Computed values

Compound	Symmetry	Method	Formation energy per atom [eV per atom]
Ni2PdTe4	Fd-3m, no. 227	DFT (PBEsol)	-0.3
vanadium digermanide (VGe2)	P6222, no. 180	r2SCAN meta-GGA	-0.1
ordered LiTa0.125Nb0.875O3	R3, no. 146	HSE06 hybrid DFT	-2.7
ordered Ga0.5Al0.5Cl2	Pnna, no. 52	r²SCAN+rVV10	-1.5